DFT results

DFT-r2SCAN run on CuScSnSe3 [Cmcm] finished: ΔE_hull = 50 meV/atom, atomization energy per atom = 4.10 eV/atom, theoretical density = 5.85 g/cm³, formation energy with SOC = -0.968 eV/atom
r2SCAN+U run on NiPdO3 (nickel palladium oxide) [R-3] finished: ΔE_hull = 0.0 meV/atom, theoretical density = 6.86 g/cm³